Relaxed structures from a DFT study of the aqueous cleavage of the Si-Sb bond of SiH2(OH)-SbH2 (a cluster model of antimony-doped silicon) by NH2O⁻; 3 further explicit waters

They can include metastable forms and fragments. Learned potentials proposed many of the starting structures.

The reactants' complex (13 H, 1 N, 5 O, 1 Sb and 1 Si atoms, charge -1, singlet), relaxed in B3LYP-D4 in a continuum of water:
21
pbc="F F F"
O 0.395 -0.089 -0.855
Si 0.329 -1.66 -0.486
Sb -1.663 -2.191 1.126
O -1.525 1.422 0.055
N -1.318 1.587 1.458
O 2.525 1.218 -0.03
O 0.166 0.703 -3.379
O 1.219 0.873 2.466
H -0.76 0.848 -0.268
H 1.56 -2.132 0.225
H 0.206 -2.522 -1.703
H -1.441 -3.886 0.903
H -2.799 -2.134 -0.167
H -2.087 1.092 1.923
H -1.474 2.582 1.644
H 3.3 0.671 -0.227
H 1.74 0.704 -0.396
H -0.727 0.451 -3.655
H 0.237 0.385 -2.431
H 0.316 1.097 2.115
H 1.799 0.983 1.682

The products' complex (13 H, 1 N, 5 O, 1 Sb and 1 Si atoms, charge -1, singlet), relaxed in B3LYP-D4 in a continuum of water:
21
pbc="F F F"
O 0.39 0.521 1.582
Si -1.186 0.664 1.737
Sb 1.526 0.416 -2.213
O -2.045 0.867 0.289
N -2.042 -0.282 -0.578
O 2.001 2.529 1.039
O -0.745 -2.754 0.048
O 1.66 -1.679 1.02
H 2.316 2.347 0.141
H -1.799 -0.52 2.406
H -1.611 1.911 2.435
H 1.745 0.791 -3.879
H 0.128 1.411 -2.132
H -1.575 0.033 -1.435
H -3.025 -0.421 -0.831
H 0.58 -0.962 -2.606
H 1.37 1.77 1.237
H -1.218 -1.904 -0.129
H 0.139 -2.464 0.369
H 2.213 -1.457 0.256
H 1.177 -0.816 1.244

An intermediate (13 H, 1 N, 5 O, 1 Sb and 1 Si atoms, charge -1, singlet), relaxed in B3LYP-D4 in a continuum of water:
21
pbc="F F F"
O 0.864 0.295 2.073
Si 0.478 -1.286 1.963
Sb -3.251 0.12 -0.076
O 1.624 -2.181 1.128
N 1.679 -1.936 -0.289
O 1.227 1.883 -1.897
O -0.196 2.112 0.47
O -0.121 -0.475 -1.926
H 0.47 0.973 1.443
H 0.56 -1.887 3.308
H -0.832 -1.465 1.304
H -3.021 0.649 1.555
H -4.247 1.501 -0.397
H 1.724 -2.87 -0.706
H 0.751 1.02 -2.028
H 2.6 -1.515 -0.45
H 0.905 2.461 -2.605
H 0.332 2.138 -0.365
H -1.043 1.681 0.204
H -0.933 -0.228 -1.429
H 0.43 -0.989 -1.28

An intermediate (13 H, 1 N, 5 O, 1 Sb and 1 Si atoms, charge -1, singlet), relaxed in B3LYP-D4 in a continuum of water:
21
pbc="F F F"
O 0.397 -0.657 -0.881
Si -1.104 -0.155 -0.309
Sb -2.387 -1.672 -2.638
O -0.473 0.625 1.119
N 0.462 1.686 0.881
O 0.621 -0.852 3.113
O 0.545 3.105 -1.546
O 2.439 -1.26 0.959
H 0.347 -1.161 -1.708
H -1.718 1.017 -0.968
H -1.95 -1.065 0.492
H -1.244 -1.337 -3.895
H -1.672 -3.228 -2.382
H 1.392 1.282 1.039
H 0.31 2.346 1.649
H 0.082 -1.638 3.289
H 0.112 -0.341 2.433
H -0.311 2.997 -1.986
H 0.461 2.58 -0.704
H 1.913 -1.2 1.784
H 1.776 -1.072 0.26
